Relaxed structures from a DFT study of SiHI2 adsorbed on Si-terminated Mo3Si(110) precovered with 11.8 Si per nm²

They can include metastable forms and reference structures, such as a clean host or a free molecule. Learned potentials proposed many of the starting structures, and made any amorphous part.

A slab (HI2Mo48Si41), relaxed in rev-vdW-DF2 with the first 32 atoms held:
92
Lattice="11.9807 0 0 -3.9936 11.2955 0 0 0 25" pbc="T T F"
Si 5.99 0 6
Si 9.984 1.412 6
Si 1.997 2.824 6
Si 5.99 4.236 6
Si -1.997 5.648 6
Si 1.997 7.06 6
Si 5.99 8.472 6
Si -1.997 9.884 6
Mo 0.499 0.706 6.865
Mo 3.494 0.706 6.865
Mo -0.499 3.53 6.865
Mo 8.486 3.53 6.865
Mo 4.493 6.354 6.865
Mo 7.488 6.354 6.865
Mo 0.499 9.178 6.865
Mo 3.494 9.178 6.865
Mo 7.987 0.706 7.729
Mo 5.99 2.118 7.729
Mo 3.994 3.53 7.729
Mo 1.997 4.942 7.729
Mo 0 6.354 7.729
Mo -1.997 7.766 7.729
Mo 7.987 9.178 7.729
Mo 5.99 10.589 7.729
Mo 1.498 2.118 8.594
Mo 10.483 2.118 8.594
Mo 6.489 4.942 8.594
Mo 9.485 4.942 8.594
Mo 2.496 7.766 8.594
Mo 5.491 7.766 8.594
Mo -1.498 10.589 8.594
Mo 1.498 10.589 8.594
Si 7.975 2.827 9.441
Si 0 4.223 9.433
Si -0.01 8.467 9.441
Si 3.996 9.873 9.422
Si 0.008 0.007 9.452
Si 3.985 1.402 9.451
Si 4.002 5.662 9.454
Si 7.978 7.043 9.457
Mo 9.446 0.671 10.296
Mo 6.522 0.76 10.33
Mo 5.443 3.483 10.321
Mo 2.545 3.57 10.305
Mo 1.458 6.311 10.296
Mo -1.456 6.401 10.343
Mo -2.531 9.114 10.313
Mo 6.539 9.209 10.309
Mo 9.974 3.522 11.123
Mo 7.976 4.921 11.132
Mo 1.991 9.187 11.109
Mo -0.013 10.569 11.12
Mo 1.99 0.684 11.156
Mo 0.004 2.115 11.164
Mo 5.982 6.334 11.172
Mo 4.008 7.772 11.172
Mo 0.399 4.827 12.112
Mo 4.393 10.485 12.071
Mo 7.486 10.693 12.137
Mo 4.507 1.958 12.186
Mo 7.575 2.248 12.187
Mo 3.487 5.054 12.191
Mo 8.494 7.61 12.192
Mo -0.396 7.9 12.217
Si 9.9 1.308 12.746
Si 2.129 2.885 12.705
Si -1.938 5.641 12.747
Si 1.942 7.035 12.686
Si 6.125 8.568 12.749
Si -2.161 9.804 12.737
Si 2.054 11.285 12.726
Si 5.829 4.149 12.759
Si 3.053 0.591 13.65
Si 0.705 0.996 13.657
Si -0.509 3.091 13.677
Si 9.128 3.635 13.658
Si 7.042 6.247 13.666
Si 4.706 6.636 13.701
Si 3.577 8.765 13.706
Si 1.198 9.28 13.674
Si 1.964 4.95 14.179
Si 7.976 0.577 14.259
Si -0.025 6.316 14.292
Si 5.915 1.915 14.38
Si -2.119 7.575 14.397
Si 6.06 10.491 14.371
Si 7.101 4.012 14.828
Si -0.865 9.649 14.777
H 2.725 2.422 16.132
Si 2.208 3.824 16.206
I 0.052 3.765 17.411
I 3.942 5.134 17.404

A slab (HI2Mo48Si41), relaxed in rev-vdW-DF2 with the first 32 atoms held:
92
Lattice="11.9807 0 0 -3.9936 11.2955 0 0 0 25" pbc="T T F"
Si 5.99 0 6
Si 9.984 1.412 6
Si 1.997 2.824 6
Si 5.99 4.236 6
Si -1.997 5.648 6
Si 1.997 7.06 6
Si 5.99 8.472 6
Si -1.997 9.884 6
Mo 0.499 0.706 6.865
Mo 3.494 0.706 6.865
Mo -0.499 3.53 6.865
Mo 8.486 3.53 6.865
Mo 4.493 6.354 6.865
Mo 7.488 6.354 6.865
Mo 0.499 9.178 6.865
Mo 3.494 9.178 6.865
Mo 7.987 0.706 7.729
Mo 5.99 2.118 7.729
Mo 3.994 3.53 7.729
Mo 1.997 4.942 7.729
Mo 0 6.354 7.729
Mo -1.997 7.766 7.729
Mo 7.987 9.178 7.729
Mo 5.99 10.589 7.729
Mo 1.498 2.118 8.594
Mo 10.483 2.118 8.594
Mo 6.489 4.942 8.594
Mo 9.485 4.942 8.594
Mo 2.496 7.766 8.594
Mo 5.491 7.766 8.594
Mo -1.498 10.589 8.594
Mo 1.498 10.589 8.594
Si 7.978 2.817 9.438
Si 0.003 4.223 9.424
Si 7.978 7.052 9.449
Si -0.013 8.474 9.439
Si 3.997 9.87 9.435
Si 0.008 0.013 9.457
Si 3.984 1.395 9.457
Si 4.001 5.656 9.451
Mo 9.448 0.661 10.302
Mo 6.534 0.75 10.342
Mo 5.455 3.467 10.31
Mo 2.543 3.561 10.309
Mo 1.46 6.318 10.295
Mo -1.466 6.407 10.327
Mo -2.546 9.132 10.32
Mo 6.536 9.218 10.316
Mo 9.978 3.536 11.109
Mo 7.974 4.922 11.113
Mo 1.989 9.171 11.114
Mo -0.01 10.568 11.128
Mo 1.985 0.681 11.178
Mo 0.011 2.119 11.177
Mo 5.985 6.332 11.151
Mo 4 7.765 11.168
Mo 0.401 4.836 12.071
Mo 3.496 5.048 12.132
Mo 4.385 10.479 12.129
Mo 4.497 1.966 12.184
Mo 7.584 2.261 12.201
Mo 8.503 7.598 12.183
Mo -0.41 7.893 12.177
Mo 7.478 10.695 12.222
Si 9.92 1.381 12.694
Si 5.827 4.163 12.734
Si -1.939 5.633 12.722
Si 1.914 6.958 12.744
Si 6.122 8.522 12.717
Si 6.04 -0.001 12.75
Si 2.133 2.926 12.754
Si -2.156 9.79 12.758
Si 1.14 9.281 13.645
Si 3.057 0.595 13.664
Si 0.724 1.004 13.697
Si -0.43 3.122 13.699
Si 9.173 3.631 13.67
Si 7.045 6.247 13.658
Si 4.697 6.645 13.664
Si 3.479 8.733 13.68
Si 5.936 10.569 14.197
Si 7.945 0.7 14.282
Si -0.009 6.225 14.258
Si 5.855 1.949 14.383
Si 2.077 4.852 14.368
Si -2.072 7.559 14.364
Si 7.119 4.019 14.79
Si -0.878 9.648 14.823
Si 5.845 9.92 16.445
I 7.207 7.914 16.985
I 3.493 9.573 17.171
H 6.388 11.01 17.309

A slab (HI2Mo48Si41), relaxed in rev-vdW-DF2 with the first 32 atoms held:
92
Lattice="11.9807 0 0 -3.9936 11.2955 0 0 0 25" pbc="T T F"
Si 5.99 0 6
Si 9.984 1.412 6
Si 1.997 2.824 6
Si 5.99 4.236 6
Si -1.997 5.648 6
Si 1.997 7.06 6
Si 5.99 8.472 6
Si -1.997 9.884 6
Mo 0.499 0.706 6.865
Mo 3.494 0.706 6.865
Mo -0.499 3.53 6.865
Mo 8.486 3.53 6.865
Mo 4.493 6.354 6.865
Mo 7.488 6.354 6.865
Mo 0.499 9.178 6.865
Mo 3.494 9.178 6.865
Mo 7.987 0.706 7.729
Mo 5.99 2.118 7.729
Mo 3.994 3.53 7.729
Mo 1.997 4.942 7.729
Mo 0 6.354 7.729
Mo -1.997 7.766 7.729
Mo 7.987 9.178 7.729
Mo 5.99 10.589 7.729
Mo 1.498 2.118 8.594
Mo 10.483 2.118 8.594
Mo 6.489 4.942 8.594
Mo 9.485 4.942 8.594
Mo 2.496 7.766 8.594
Mo 5.491 7.766 8.594
Mo -1.498 10.589 8.594
Mo 1.498 10.589 8.594
Si 7.977 2.817 9.439
Si 0.002 4.225 9.423
Si 7.98 7.051 9.449
Si -0.011 8.473 9.442
Si 3.994 9.869 9.433
Si 0.007 0.011 9.454
Si 3.984 1.395 9.455
Si 4 5.659 9.453
Mo 9.447 0.664 10.3
Mo 6.532 0.754 10.343
Mo 5.453 3.468 10.31
Mo 2.545 3.564 10.307
Mo 1.461 6.321 10.299
Mo -1.465 6.405 10.331
Mo -2.542 9.129 10.318
Mo 6.538 9.216 10.309
Mo 9.975 3.534 11.113
Mo 7.972 4.919 11.112
Mo 5.985 6.329 11.147
Mo 1.988 9.175 11.126
Mo -0.012 10.57 11.128
Mo 1.984 0.685 11.17
Mo 0.011 2.122 11.169
Mo 4.002 7.769 11.18
Mo 0.399 4.837 12.07
Mo 3.492 5.045 12.14
Mo 4.388 10.481 12.113
Mo 4.494 1.966 12.184
Mo 7.586 2.259 12.212
Mo 8.507 7.595 12.183
Mo -0.409 7.896 12.184
Mo 7.488 10.698 12.2
Si 9.926 1.376 12.7
Si 2.127 2.918 12.743
Si 5.826 4.158 12.734
Si -1.94 5.628 12.726
Si 1.913 6.957 12.75
Si 6.134 8.516 12.711
Si 6.044 0 12.751
Si -2.154 9.794 12.753
Si 3.046 0.603 13.663
Si 0.711 0.986 13.707
Si -0.408 3.114 13.706
Si 9.19 3.617 13.681
Si 7.053 6.237 13.653
Si 4.708 6.636 13.659
Si 3.498 8.736 13.694
Si 1.145 9.283 13.658
Si 5.95 10.536 14.162
Si 7.952 0.687 14.294
Si -0.016 6.223 14.257
Si 5.853 1.948 14.382
Si 2.057 4.833 14.373
Si -2.073 7.562 14.371
Si 7.127 4.007 14.784
Si -0.887 9.654 14.819
Si 6.074 10.024 16.431
I 6.92 7.761 17.005
H 4.787 10.218 17.161
I 11.681 0.418 17.273

A slab (HI2Mo48Si41), relaxed in rev-vdW-DF2 with the first 32 atoms held:
92
Lattice="11.9807 0 0 -3.9936 11.2955 0 0 0 25" pbc="T T F"
Si 5.99 0 6
Si 9.984 1.412 6
Si 1.997 2.824 6
Si 5.99 4.236 6
Si -1.997 5.648 6
Si 1.997 7.06 6
Si 5.99 8.472 6
Si -1.997 9.884 6
Mo 0.499 0.706 6.865
Mo 3.494 0.706 6.865
Mo -0.499 3.53 6.865
Mo 8.486 3.53 6.865
Mo 4.493 6.354 6.865
Mo 7.488 6.354 6.865
Mo 0.499 9.178 6.865
Mo 3.494 9.178 6.865
Mo 7.987 0.706 7.729
Mo 5.99 2.118 7.729
Mo 3.994 3.53 7.729
Mo 1.997 4.942 7.729
Mo 0 6.354 7.729
Mo -1.997 7.766 7.729
Mo 7.987 9.178 7.729
Mo 5.99 10.589 7.729
Mo 1.498 2.118 8.594
Mo 10.483 2.118 8.594
Mo 6.489 4.942 8.594
Mo 9.485 4.942 8.594
Mo 2.496 7.766 8.594
Mo 5.491 7.766 8.594
Mo -1.498 10.589 8.594
Mo 1.498 10.589 8.594
Si 7.977 2.819 9.441
Si 0.003 4.225 9.422
Si -0.012 8.475 9.441
Si 3.994 9.87 9.433
Si 0.009 0.014 9.454
Si 3.985 1.395 9.458
Si 4.002 5.655 9.451
Si 7.979 7.05 9.451
Mo 9.446 0.664 10.296
Mo 6.532 0.753 10.344
Mo 5.456 3.466 10.313
Mo 2.545 3.561 10.309
Mo 1.459 6.319 10.296
Mo -1.466 6.409 10.33
Mo -2.545 9.131 10.322
Mo 6.537 9.217 10.305
Mo 9.978 3.539 11.109
Mo 7.974 4.921 11.119
Mo 1.987 9.17 11.122
Mo -0.01 10.57 11.133
Mo 1.989 0.686 11.173
Mo 0.015 2.124 11.171
Mo 5.984 6.333 11.155
Mo 3.997 7.763 11.165
Mo 0.398 4.838 12.072
Mo 3.492 5.046 12.136
Mo 4.393 10.475 12.111
Mo 4.502 1.964 12.195
Mo 7.592 2.253 12.218
Mo 8.499 7.606 12.186
Mo -0.413 7.896 12.187
Mo 7.481 10.703 12.189
Si 9.93 1.387 12.686
Si 2.13 2.921 12.749
Si 5.827 4.157 12.736
Si -1.942 5.638 12.726
Si 1.912 6.956 12.746
Si 6.122 8.533 12.706
Si 2.056 11.289 12.748
Si -2.159 9.797 12.759
Si 7.046 6.237 13.65
Si 3.047 0.602 13.669
Si 0.711 0.988 13.701
Si -0.416 3.117 13.706
Si 9.185 3.632 13.674
Si 4.699 6.645 13.657
Si 3.483 8.739 13.675
Si 1.139 9.284 13.657
Si 5.959 10.596 14.178
Si 7.964 0.667 14.292
Si -0.013 6.225 14.261
Si 5.871 1.927 14.399
Si 2.065 4.845 14.37
Si -2.073 7.566 14.38
Si 7.123 4 14.778
Si -0.887 9.662 14.829
H 6.716 8.072 16.141
Si 6.199 9.474 16.207
I 4.038 9.42 17.403
I 7.929 10.788 17.405
